NaBiO3 (space group R3c), species: O2 | r2SCAN meta-GGA | energy required to liberate one O2 molecule: 0.46 eV per molecule | first-stage gravimetric O2 release capacity: 2.9 %